{"compound": "CrB-type WB", "system": "dilute Pd solute", "method": "r2SCAN meta-GGA", "heat of solution of Pd [eV]": 1.03, "heat of solution of Pd at saturation [eV]": 1.26, "change of volume by one atom of Pd [Å³]": 0.6}